Calculated properties

Crystal  Space group  System  Method  CBM depth below vacuum [eV]
Sn₂CaO₅ (001)  P1̄, no. 2  half a plane of Sn termination above O, from the bulk band edges  r²SCAN  4.76
ZnMgTe₂ (101̄4)  R3m, no. 160  half a plane of MgZn termination above Te, from the bulk band edges  r²SCAN+rVV10  4.22